{"compound": "LiPb2InI6", "space_group": "R3, No. 146", "method": "r2SCAN+rVV10", "lithium electric field gradient (V_zz) [×10²¹ V/m²]": 0.00, "indium electric field gradient (V_zz) [×10²¹ V/m²]": 0.42, "EFG asymmetry parameter η at the In site": 0.00, "In quadrupolar coupling magnitude [MHz]": 7.79, "In NQR frequency ν_NQR (highest line) [MHz]": 1.30}
{"compound": "Th(AsO4)F", "space_group": "C2/m, No. 12", "method": "r2SCAN", "thorium electric field gradient (V_zz) [×10²¹ V/m²]": -14.1, "EFG asymmetry parameter η at the Th site": 0.15, "Th quadrupolar coupling magnitude [MHz]": 1062, "Th NQR frequency ν_NQR (highest line) [MHz]": 317, "arsenic electric field gradient (V_zz) [×10²¹ V/m²]": 6.01, "EFG asymmetry parameter η at the As site": 0.67}
{"compound": "Ta6FeRu", "space_group": "I4/mmm, No. 139", "method": "r2SCAN", "iron electric field gradient (V_zz) [×10²¹ V/m²]": -4.82, "EFG asymmetry parameter η at the Fe site": 0.00, "ruthenium electric field gradient (V_zz) [×10²¹ V/m²]": -7.33, "EFG asymmetry parameter η at the Ru site": 0.00, "Ru quadrupolar coupling magnitude [MHz]": 81.5, "Ru NQR frequency ν_NQR (highest line) [MHz]": 24.5}
{"compound": "Th(HPO3)2", "space_group": "P-3m1, No. 164", "method": "r2SCAN+rVV10", "thorium electric field gradient (V_zz) [×10²¹ V/m²]": 23.6, "EFG asymmetry parameter η at the Th site": 0.00, "Th quadrupolar coupling magnitude [MHz]": 1772, "Th NQR frequency ν_NQR (highest line) [MHz]": 532, "hydrogen electric field gradient (V_zz) [×10²¹ V/m²]": 1.73, "EFG asymmetry parameter η at the H site": 0.00}
{"compound": "NaAg2AlF6", "space_group": "R-3, No. 148", "method": "r2SCAN", "aluminum electric field gradient (V_zz) [×10²¹ V/m²]": 0.063, "EFG asymmetry parameter η at the Al site": 0.00, "Al quadrupolar coupling magnitude [MHz]": 0.222, "Al NQR frequency ν_NQR (highest line) [MHz]": 0.067, "fluorine electric field gradient (V_zz) [×10²¹ V/m²]": 4.91, "EFG asymmetry parameter η at the F site": 0.31}
{"compound": "Co2Ni5Rh4", "space_group": "C2/m", "method": "r2SCAN", "cobalt electric field gradient (V_zz) [×10²¹ V/m²]": 2.00, "EFG asymmetry parameter η at the Co site": 0.42, "Co quadrupolar coupling magnitude [MHz]": 20.3, "Co NQR frequency ν_NQR (highest line) [MHz]": 4.27}
{"compound": "RbFe2AuI8", "space_group": "C2/m", "method": "r2SCAN+U+rVV10", "rubidium electric field gradient (V_zz) [×10²¹ V/m²]": -2.94, "EFG asymmetry parameter η at the Rb site": 0.20, "Rb quadrupolar coupling magnitude [MHz]": 9.50, "Rb NQR frequency ν_NQR (highest line) [MHz]": 4.78, "iron electric field gradient (V_zz) [×10²¹ V/m²]": 6.10, "EFG asymmetry parameter η at the Fe site": 0.11}
{"compound": "BaMgPd2In4", "space_group": "Amm2", "method": "r2SCAN", "barium electric field gradient (V_zz) [×10²¹ V/m²]": -4.92, "EFG asymmetry parameter η at the Ba site": 0.68, "Ba quadrupolar coupling magnitude [MHz]": 28.1, "Ba NQR frequency ν_NQR (highest line) [MHz]": 15.1, "magnesium electric field gradient (V_zz) [×10²¹ V/m²]": -1.44, "EFG asymmetry parameter η at the Mg site": 0.65}
{"compound": "CuFeBr3Cl", "space_group": "P1, No. 1", "method": "r2SCAN+U+rVV10", "copper electric field gradient (V_zz) [×10²¹ V/m²]": -1.26, "EFG asymmetry parameter η at the Cu site": 0.40, "Cu quadrupolar coupling magnitude [MHz]": 6.71, "Cu NQR frequency ν_NQR (highest line) [MHz]": 3.44, "iron electric field gradient (V_zz) [×10²¹ V/m²]": 1.35, "EFG asymmetry parameter η at the Fe site": 0.35}
{"compound": "Y3Ga5TiO14", "space_group": "P321, No. 150", "method": "r2SCAN", "yttrium electric field gradient (V_zz) [×10²¹ V/m²]": -8.33, "EFG asymmetry parameter η at the Y site": 0.65, "titanium electric field gradient (V_zz) [×10²¹ V/m²]": -3.45, "EFG asymmetry parameter η at the Ti site": 0.00, "Ti quadrupolar coupling magnitude [MHz]": 20.6, "Ti NQR frequency ν_NQR (highest line) [MHz]": 4.42}
{"compound": "Rb2NaCuBr5", "space_group": "Cmc2_1, No. 36", "method": "r2SCAN+U+rVV10", "sodium electric field gradient (V_zz) [×10²¹ V/m²]": 0.35, "EFG asymmetry parameter η at the Na site": 0.75, "Na quadrupolar coupling magnitude [MHz]": 0.890, "Na NQR frequency ν_NQR (highest line) [MHz]": 0.485, "copper electric field gradient (V_zz) [×10²¹ V/m²]": -12.9, "EFG asymmetry parameter η at the Cu site": 0.08}
{"compound": "Ca2InSi2", "space_group": "P4/mbm, No. 127", "method": "r2SCAN", "calcium electric field gradient (V_zz) [×10²¹ V/m²]": 1.32, "EFG asymmetry parameter η at the Ca site": 0.48, "Ca quadrupolar coupling magnitude [MHz]": 1.30, "Ca NQR frequency ν_NQR (highest line) [MHz]": 0.271, "indium electric field gradient (V_zz) [×10²¹ V/m²]": -6.27, "EFG asymmetry parameter η at the In site": 0.00}
{"compound": "BaAuIn2Sn", "space_group": "I4mm", "method": "r2SCAN", "barium electric field gradient (V_zz) [×10²¹ V/m²]": 5.92, "EFG asymmetry parameter η at the Ba site": 0.00, "Ba quadrupolar coupling magnitude [MHz]": 33.8, "Ba NQR frequency ν_NQR (highest line) [MHz]": 16.9, "indium electric field gradient (V_zz) [×10²¹ V/m²]": 9.58, "EFG asymmetry parameter η at the In site": 0.58}
{"compound": "AlPO4", "space_group": "I-4, No. 82", "method": "r2SCAN", "aluminum electric field gradient (V_zz) [×10²¹ V/m²]": 0.021, "EFG asymmetry parameter η at the Al site": 0.00, "Al quadrupolar coupling magnitude [MHz]": 0.074, "Al NQR frequency ν_NQR (highest line) [MHz]": 0.022, "phosphorus electric field gradient (V_zz) [×10²¹ V/m²]": -0.198, "EFG asymmetry parameter η at the P site": 0.00}
{"compound": "LiPr(SO4)2", "space_group": "P2_1/c, No. 14", "method": "r2SCAN", "lithium electric field gradient (V_zz) [×10²¹ V/m²]": -0.088, "EFG asymmetry parameter η at the Li site": 0.97, "Li quadrupolar coupling magnitude [MHz]": 0.085, "Li NQR frequency ν_NQR (highest line) [MHz]": 0.049}
{"compound": "MgMnSiO5", "space_group": "P-1, No. 2", "method": "r2SCAN+U", "magnesium electric field gradient (V_zz) [×10²¹ V/m²]": 3.23, "EFG asymmetry parameter η at the Mg site": 0.75, "Mg quadrupolar coupling magnitude [MHz]": 15.5, "Mg NQR frequency ν_NQR (highest line) [MHz]": 4.28, "silicon electric field gradient (V_zz) [×10²¹ V/m²]": -1.63, "EFG asymmetry parameter η at the Si site": 0.59}
{"compound": "ScNiIn2", "space_group": "Cmcm, No. 63", "method": "r2SCAN", "scandium electric field gradient (V_zz) [×10²¹ V/m²]": -2.48, "EFG asymmetry parameter η at the Sc site": 0.85, "Sc quadrupolar coupling magnitude [MHz]": 13.2, "Sc NQR frequency ν_NQR (highest line) [MHz]": 2.61, "nickel electric field gradient (V_zz) [×10²¹ V/m²]": 2.22, "EFG asymmetry parameter η at the Ni site": 0.83}
{"compound": "KNpTe2", "space_group": "R-3m, No. 166", "method": "r2SCAN+rVV10", "potassium electric field gradient (V_zz) [×10²¹ V/m²]": -0.72, "EFG asymmetry parameter η at the K site": 0.15, "K quadrupolar coupling magnitude [MHz]": 1.05, "K NQR frequency ν_NQR (highest line) [MHz]": 0.526, "tellurium electric field gradient (V_zz) [×10²¹ V/m²]": 1.04, "EFG asymmetry parameter η at the Te site": 0.98}
{"compound": "Rb3Tb3NpS8", "space_group": "R-3m", "method": "r2SCAN+rVV10", "rubidium electric field gradient (V_zz) [×10²¹ V/m²]": -6.11, "EFG asymmetry parameter η at the Rb site": 0.47, "Rb quadrupolar coupling magnitude [MHz]": 19.7, "Rb NQR frequency ν_NQR (highest line) [MHz]": 10.2}
{"compound": "Cs3Ag2LaF9", "space_group": "P-3m1, No. 164", "method": "r2SCAN", "silver electric field gradient (V_zz) [×10²¹ V/m²]": -0.47, "EFG asymmetry parameter η at the Ag site": 0.00, "lanthanum electric field gradient (V_zz) [×10²¹ V/m²]": -4.40, "EFG asymmetry parameter η at the La site": 0.00, "La quadrupolar coupling magnitude [MHz]": 21.9, "La NQR frequency ν_NQR (highest line) [MHz]": 4.70}
{"compound": "MnFeAl", "space_group": "I4mm, No. 107", "method": "r2SCAN", "aluminum electric field gradient (V_zz) [×10²¹ V/m²]": -0.62, "EFG asymmetry parameter η at the Al site": 0.00, "Al quadrupolar coupling magnitude [MHz]": 2.19, "Al NQR frequency ν_NQR (highest line) [MHz]": 0.656}
{"compound": "Zr4MnNi", "space_group": "I422, No. 97", "method": "r2SCAN", "zirconium electric field gradient (V_zz) [×10²¹ V/m²]": -7.17, "EFG asymmetry parameter η at the Zr site": 0.71, "Zr quadrupolar coupling magnitude [MHz]": 30.5, "Zr NQR frequency ν_NQR (highest line) [MHz]": 8.47, "manganese electric field gradient (V_zz) [×10²¹ V/m²]": 2.22, "EFG asymmetry parameter η at the Mn site": 0.86}
{"compound": "CaIrSi2", "space_group": "Cmcm, No. 63", "method": "r2SCAN", "calcium electric field gradient (V_zz) [×10²¹ V/m²]": -3.33, "EFG asymmetry parameter η at the Ca site": 0.75, "Ca quadrupolar coupling magnitude [MHz]": 3.29, "Ca NQR frequency ν_NQR (highest line) [MHz]": 0.663, "silicon electric field gradient (V_zz) [×10²¹ V/m²]": 3.83, "EFG asymmetry parameter η at the Si site": 0.28}
{"compound": "RhZn2Ge", "space_group": "P6_3/mmc, No. 194", "method": "r2SCAN", "germanium electric field gradient (V_zz) [×10²¹ V/m²]": 19.5, "EFG asymmetry parameter η at the Ge site": 0.00, "Ge quadrupolar coupling magnitude [MHz]": 92.6, "Ge NQR frequency ν_NQR (highest line) [MHz]": 15.4}